DFT results

LDA run on tetragonal CuNiCo (I4mm, #107) finished: density of states within about 0.2 eV of the Fermi level = 0.939 states/eV per atom, mean Fermi velocity = 3.042 10⁵ m/s, spin polarisation near the Fermi level = -60.39 %, largest spin moment on one atom = 1.475 μB
optB88-vdW run on hexagonal NbPI (P6̄m2, #187) finished: density of states within about 0.2 eV of the Fermi level = 0.979 states/eV per atom
LDA run on tetragonal NiCoPtSi₆ (I4mm, #107) finished: density of states within about 0.2 eV of the Fermi level = 0.182 states/eV per atom
r2SCAN+rVV10 run on AlW3Mo4 (P2) finished: density of states within about 0.2 eV of the Fermi level = 0.510 states/eV per atom
r2SCAN run on orthorhombic BiAg₄ (Ccce, #68) finished: density of states within about 0.2 eV of the Fermi level = 0.301 states/eV per atom
PBEsol run on trigonal GaAgCaSb₂ (P3m1, #156), +0.5% biaxial strain in the (10-10) plane finished: density of states within about 0.2 eV of the Fermi level = 0.287 states/eV per atom, energy relative to the unstrained cell = 0.143 meV/atom, mean in-plane stress, positive in tension = 0.237 GPa
PBE run on hexagonal Co₆WTa (P6̄m2, #187), +2.4% uniaxial strain along [11-20], other dimensions held finished: density of states within about 0.2 eV of the Fermi level = 0.980 states/eV per atom
PBE+D3(BJ) run on orthorhombic Se (Pbam, #55) finished: density of states within about 0.2 eV of the Fermi level = 0.473 states/eV per atom, energy relative to the P3221 structure = 102.7 meV/atom
PBEsol run on orthorhombic WTa (Cmmm, #65), +2.4% biaxial strain in the (001) plane, other dimensions held finished: density of states within about 0.2 eV of the Fermi level = 0.755 states/eV per atom, mean Fermi velocity = 6.318 10⁵ m/s, energy relative to the unstrained cell = 31.56 meV/atom, mean in-plane stress, positive in tension = 11.98 GPa
LDA run on trigonal In₂NP (P3m1, #156), on the lattice of In2NAs finished: density of states within about 0.2 eV of the Fermi level = 0.146 states/eV per atom
LDA run on trigonal Al₂YGe₂ (P3̄m1, #164) finished: density of states within about 0.2 eV of the Fermi level = 0.301 states/eV per atom
r2SCAN run on rhombohedral MoNb₄N₅ (R3̄m, #166), at 20 GPa (remark: doubtful) finished: density of states within about 0.2 eV of the Fermi level = 0.452 states/eV per atom
r2SCAN run on tetragonal V₂CN (P4/mmm, #123) finished: density of states within about 0.2 eV of the Fermi level = 0.643 states/eV per atom, mean Fermi velocity = 4.674 10⁵ m/s
PBE run on rhombohedral Zn₄Pd₃Ag (R3̄m, #166), at 2 GPa finished: density of states within about 0.2 eV of the Fermi level = 0.369 states/eV per atom
LDA run on monoclinic Ge₃C (P2/m, #10) finished: density of states within about 0.2 eV of the Fermi level = 0.143 states/eV per atom
LDA run on hexagonal AlBe (P6̄m2, #187) finished: density of states within about 0.2 eV of the Fermi level = 0.390 states/eV per atom, mean Fermi velocity = 11.28 10⁵ m/s